Task: estimate the PBEsol ΔSCF on r2SCAN geometries result for a H_i-V_Cd pair in zincblende cadmium(II) telluride (F-43m, No. 216) (charge -1, atom: Te with 1 H at 1.67 Å and 3 Cd at 2.91 Å, 1.7 Å from the defect) (remark: such values missed their lab check, which had only other elements).
Answer: binding-energy shift of the Te 3d photoemission peak from its position in the defect-free material 0.57 eV